First-principles data

HSE06@PBE run on orthorhombic KLiTa2O6 (Pmm2, No. 25) finished: calculated band gap = 4.01 eV